DFT results

crystal  symmetry  system  functional  remark  result
BaAg2VSeS3  P1  -  r²SCAN  -  density of states within about 0.4 eV of the Fermi level 0.220 states/eV per atom; spin polarisation near the Fermi level 86.28 %; largest spin moment on one atom 1.108 μB
Os2B3  P63/mmc  -  PBEsol  -  density of states within about 0.4 eV of the Fermi level 0.184 states/eV per atom
ScCrO4  I41/amd  -  HSE12  -  density of states within about 0.4 eV of the Fermi level 0.000 states/eV per atom; largest spin moment on one atom 0.860 μB
ScHfZr6  P-6m2  -  OFR2  -  density of states within about 0.4 eV of the Fermi level 0.957 states/eV per atom
Zr3TiVGe3  P-31m  antimony-for-germanium substitution, 1-in-12 replacement  r2SCAN+SOC  -  density of states within about 0.4 eV of the Fermi level 0.561 states/eV per atom
Ag2In  P-6m2  neutral Ag vacancy (site 3 of 4), 48-atom cell  r²SCAN  doubtful  density of states within about 0.4 eV of the Fermi level 0.245 states/eV per atom
La2CuAl6Si4  R-3m  calcium-for-lanthanum substitution, 1-in-8 replacement  optB88-vdW  -  density of states within about 0.4 eV of the Fermi level 0.276 states/eV per atom
ordered Mo0.5W0.5PdPt  Pmm2  -  r²SCAN  -  density of states within about 0.4 eV of the Fermi level 0.560 states/eV per atom; energy of mixing from MoWPt4 and MoWPd4 in the Pmmn structure -24.91 meV/atom
Zr2Ti3Ge4  P21/c  -  PBEsol  -  density of states within about 0.4 eV of the Fermi level 0.613 states/eV per atom; shear modulus (Hill average) 95.96 GPa; Young's modulus (Hill average) 235.7 GPa; Poisson's ratio (Hill average) 0.228; longitudinal speed of sound in a polycrystal 6.315 km/s; transverse speed of sound in a polycrystal 3.748 km/s
Cu5Zn6  Immm  -  SG4  -  density of states within about 0.4 eV of the Fermi level 0.288 states/eV per atom
Pd13Al9  P-3m1  -  r2SCAN+rVV10  -  density of states within about 0.4 eV of the Fermi level 0.296 states/eV per atom
Cu2ZnGaTe4  I-42m  indium-for-zinc substitution, 1-in-4 replacement  PBEsol  -  density of states within about 0.4 eV of the Fermi level 0.369 states/eV per atom
Mo2C  P-31m  rhenium-for-molybdenum substitution, 1-in-18 replacement  r2SCAN+rVV10  -  density of states within about 0.4 eV of the Fermi level 0.625 states/eV per atom
Sc2V2Ge2N  I4/mmm  neutral scandium-site vacancy, 35 atoms/cell  r²SCAN  -  density of states within about 0.4 eV of the Fermi level 0.749 states/eV per atom
NbSn2Te4Se2  C2/m  -  r²SCAN  -  density of states within about 0.4 eV of the Fermi level 0.401 states/eV per atom
Ti2Mo4Si5  C2/c  -  r²SCAN  -  density of states within about 0.4 eV of the Fermi level 0.581 states/eV per atom